Calculated properties

Formula  Symmetry  System  Functional  Remark  Result  lab value
BiBr  C2/m  on the lattice of BiI  r2SCAN+rVV10  -  hole mass (harmonic mean over directions) 0.812 m_e  -
InTe  -  sheet  PBEsol+D3(BJ)  doubtful  hole mass (harmonic mean over directions) 5.179 m_e  -
MnI2  -  sheet  DFT (PBEsol)  -  hole mass (harmonic mean over directions) 0.560 m_e; largest spin moment on one atom 4.295 μB  -
ZnCaO2  P-6m2  -  DFT (r2SCAN)  -  hole mass (harmonic mean over directions) 1.147 m_e  -
GaAl2Sc3N6  Pmm2  on the lattice of Sc3Al2InN6  mBJ  -  hole mass (harmonic mean over directions) 0.507 m_e  -
Al3In3P2As4  Cm  +0.8% biaxial strain in the (010) plane  DFT (PBEsol)  -  hole mass (harmonic mean over directions) 0.150 m_e; energy relative to the unstrained cell 1.273 meV/atom; mean in-plane stress, positive in tension 1.054 GPa  -
AlIn2N3  Immm  -  DFT (r2SCAN)  -  hole mass (harmonic mean over directions) 0.541 m_e; shear modulus (Hill average) 124.8 GPa; Young's modulus (Hill average) 311.6 GPa; Poisson's ratio (Hill average) 0.249; longitudinal speed of sound in a polycrystal 7.126 km/s  -
ScIn2GaO6  R3  +1% uniaxial strain along [1-100]  DFT (PBEsol)  doubtful  hole mass (harmonic mean over directions) 1.960 m_e  -
ScInN2  P3m1  -  DFT (PBE)  doubtful  hole mass (harmonic mean over directions) 0.582 m_e  -
27R-SiC  -  +2.4% biaxial strain in the (0001) plane  DFT (PBEsol)  -  hole mass (harmonic mean over directions) 0.508 m_e; energy relative to the unstrained cell 20.94 meV/atom; mean in-plane stress, positive in tension 12.96 GPa  unstrained SiC (phase not stated): hole mass = 1 m_e
GaIn4P5  Imm2  -  DFT-LDA  -  hole mass (harmonic mean over directions) 0.128 m_e  -
MgO  Fm-3m  -1.6% biaxial strain in the (001) plane  DFT (PBE)  -  hole mass (harmonic mean over directions) 0.964 m_e; energy relative to the unstrained cell 5.146 meV/atom; mean in-plane stress, positive in tension -5.444 GPa  -
HfSiO4  Cmmm  -  DFT (PBEsol)  -  hole mass (harmonic mean over directions) 1.646 m_e  -
TiHfN2F2  P-4m2  -  DFT (PBE)  doubtful  hole mass (harmonic mean over directions) 1.433 m_e  -
InSc3N4  P21/m  -  SCAN  -  hole mass (harmonic mean over directions) 0.550 m_e  -
ZnHg2Te3  C2  +0.5% uniaxial strain along [100]  DFT (PBE)  doubtful  hole mass (harmonic mean over directions) 0.502 m_e  -
AlB3N4  Imm2  at 4 GPa  PBEsol+D3(BJ)  doubtful  hole mass (harmonic mean over directions) 1.118 m_e  -
Al2B3N4P  Imm2  -  DFT (r2SCAN)  doubtful  hole mass (harmonic mean over directions) 0.413 m_e  -
NbTaAg2O6  R3  -  mBJ  doubtful  hole mass (harmonic mean over directions) 2.237 m_e  -
YAl2N3  Cmc21  -2% uniaxial strain along [010]  DFT (PBE)  -  hole mass (harmonic mean over directions) 1.228 m_e  -
Al2TeSe  R3m  -  PBE+D3(BJ)+SOC  -  hole mass (harmonic mean over directions) 0.322 m_e  -
edgarbaileyite (Hg6Si2O7)  -  -0.5% uniaxial strain along [010]  DFT (PBEsol)  -  hole mass (harmonic mean over directions) 0.741 m_e  -
GeSiO4  P21  -3.6% biaxial strain in the (100) plane  PBE+D3  -  hole mass (harmonic mean over directions) 2.442 m_e; energy relative to the unstrained cell 7.135 meV/atom; mean in-plane stress, positive in tension -2.508 GPa  -
Al2In2ScYN6  P3m1  +1% uniaxial strain along [0001]  DFT (PBEsol)  -  hole mass (harmonic mean over directions) 0.694 m_e; energy relative to the unstrained cell 1.244 meV/atom; uniaxial stress, positive in tension 3.716 GPa  -